Computed values

Q: What does the learned potential PET-MAD, at its own relaxed structure and not DFT's give for the magnesium zirconium tin oxide MgZrSnO4 (space group #33)?
A: The MLIP-relaxed volume is 12.63 Å^3/atom, the ML-potential energy of formation for structures optimised with the same potential is -2.726 eV atom⁻¹ and the ML-potential decomposition energy (negative if stable, all structures relaxed with the same potential) is 144 meV per atom.

Task: estimate the r2SCAN result for the calcium manganese hafnium selenide CaMnHf2Se6 (space group #166).
Answer: E_f -1.27 eV atom⁻¹

Task: estimate the r2SCAN result for the calcium silver telluride CaAgTe2 (space group #5).
Answer: E_f -0.97 eV atom⁻¹

Q: What does r2SCAN+rVV10 give for CPN3 (space group #155)?
A: The net magnetic moment μ is 0.00 Bohr magnetons per atom.

Task: estimate the r2SCAN result for the strontium magnesium silicide Sr3MgSi8 (space group #164).
Answer: net magnetic moment μ 0.00 Bohr magnetons per atom

Q: What does r2SCAN give for the Mn-Pt compound Mn2Pt (space group #65)?
A: The E_f is -0.56 eV atom⁻¹.

Q: What does r2SCAN give for the strontium calcium gold oxide Sr8CaAu6O12 (space group #12)?
A: The E_f is -2.06 eV atom⁻¹.

Task: estimate the r2SCAN+U result for the copper cadmium oxide CuCdO2 (space group #15).
Answer: max. atomic moment 0.67 Bohr magnetons, saturation magnetisation μ_0M_s 0.00 T and energy change from FM to the most stable non-FM ordering -8 meV per magnetic atom

Task: estimate the HSE06 result for the iron scandium oxide FeScO3 (space group #62).
Answer: computed minimum direct band gap 3.56 eV

Task: estimate the r2SCAN result for LiAsN2 (space group #122).
Answer: rigidity modulus 72 GPa and elastic modulus (E) 177 GPa

Q: What does r2SCAN give for the barium molybdenum nitride Ba2MoN2 (space group #63) (remark: the magnetic order is undecided)?
A: The net magnetic moment μ is 0.00 Bohr magnetons per atom.

Q: What does HSE06 give for the sodium mercury telluride Na2HgTe2 (space group #122)?
A: The computed minimum direct band gap is 1.49 eV and the computed E_g^SOC is 1.20 eV.